Simulation summary

## low-density amorphous structure of InGaZnO$_4$ at 5.53 grams per cubic centimetre, O atom (bonded to 1 Ga and 2 Zn; to 2 Ga and 1 Zn without the defect; 3.50 Å from the defect) at an O vacancy holding one H (charge +1; as H on metal; the missing O was bonded to 2 In, 1 Ga and 1 Zn; nearest metals Ga at 1.8 Å, In at 2.2 Å, In at 2.6 Å, Zn at 3.6 Å and Zn at 3.7 Å)
r²SCAN results
remark: such values missed their lab check; a learned potential made the glass; includes a lasting rearrangement of the glass
quadrupole coupling C_Q of ¹⁷O: 4.04 MHz
field-gradient asymmetry η: 0.39